Task: estimate the DFT (r2SCAN) result for monoclinic Ba₃SiSe₃SO [Cm].
Answer: formation energy from the elements -2.09 eV/atom

Q: What does rSCAN give for LiTaPtCd [F-43m]?
A: The formation energy from the elements is -0.32 eV/atom.

Q: What does GAM give for rhombohedral Al₄InP₄Sb [R3m]?
A: The formation energy from the elements is 0.11 eV/atom.

Task: estimate the TPSS result for tetragonal Al₄Ge [I4/m].
Answer: formation energy from the elements 0.06 eV/atom

Task: estimate the DFT (PBEsol) result for cubic BiSnIn [F4̄3m].
Answer: formation energy from the elements 0.13 eV/atom

Q: What does DFT (PBEsol) give for HgZn3Te4 [P3m1]?
A: The formation energy from the elements is -0.31 eV/atom.

Task: estimate the hybrid DFT (HSE06) result for trigonal WVP₂ [P3̄m1].
Answer: formation energy from the elements -0.72 eV/atom

Q: What does DFT (PBEsol) give for monoclinic ZnHgCdMg₂Se₅ [Cm]?
A: The formation energy from the elements is -0.76 eV/atom.

Q: What does BLYP give for tetragonal YSrNO [P4/mmm]?
A: The formation energy from the elements is -2.45 eV/atom.

Q: What does BEEF-vdW give for FeB2 [R-3m]?
A: The formation energy from the elements is -0.13 eV/atom.

Task: estimate the DFT (LDA) result for rhombohedral AuScO₂ [R3̄m].
Answer: formation energy from the elements -2.48 eV/atom

Q: What does RPA@PBEsol give for cubic WFe₃V₄ [Im3̄m] (remark: doubtful: it includes the strain energy of another functional's geometry)?
A: The formation energy from the elements is -0.03 eV/atom.

Q: What does SevenNet-0 (machine-learned potential) give for orthorhombic GaLuCsF₇ [Amm2]?
A: The formation energy from the elements is -3.21 eV/atom.

Q: What does PET-OMat-S (machine-learned potential) give for orthorhombic ZnCaBaAs₂ [Cmc2₁]?
A: The formation energy from the elements is -0.99 eV/atom.

Task: estimate the hybrid DFT (HSE06) result for FeRh3AlGa [I4/mmm].
Answer: formation energy from the elements -0.95 eV/atom

Q: What does optPBE-vdW give for BeCu2SiSe4 [I-42m]?
A: The formation energy from the elements is -0.39 eV/atom.